DFT results

Zr2Ti5N7 (space group R-3m); HSE06 hybrid DFT; D(E) averaged from about 0.4 eV below to about 0.4 eV above EF 0.316 states/eV per atom
Ag3Al5 (space group P2/m), neutral aluminum on the silver site (next to 5 Ag and 7 Al), 32-atom supercell; r2SCAN meta-GGA; D(E) averaged from about 0.4 eV below to about 0.4 eV above EF 0.291 states/eV per atom